Simulation summary

With PBE+D3(BJ), we obtain for MoS₂Te₂V [P3m1, trigonal] (-0.75% axial strain in the [1-100] direction) a magnetization M of 0.1 μB/atom.